Simulation summary

HgCd₃Se₂Te₂ (P3m1) by PET-OMat-S (machine-learned potential) => lowest optical-branch frequency at the BZ center (negative for an imaginary mode) 21.21 cm^-1, isotropic average of the lattice thermal conductivity tensor at 300 K 1.191 W/mK, κ_lat ⊥ c at 300 K 1.281 W/mK, lattice thermal conductivity parallel to c (300 K) 1.010 W/mK, orientation-averaged phonon thermal conductivity at 300 K for isotopically pure material 1.198 W/mK
MoCaS₄ (I4₁/a) by DFT (PBEsol) => electron effective mass m* 0.85 mₑ